First-principles data

HSE gives interstitial Mo in monoclinic HfO2 [P21/c] (charge +1, spin 1/2, about C1 symmetry, nucleus: Hf with 7 O at 2.10 to 2.26 Å, 2.85 Å from the atom with the most spin) (remark: hardly checked against measurements for such a metal; the isotropic part lacks core polarization) an isotropic ¹⁷⁷Hf hyperfine coupling a of -4.70 MHz and an axial ¹⁷⁷Hf hyperfine coupling b (A∥ = a + 2b) of 0.25 MHz.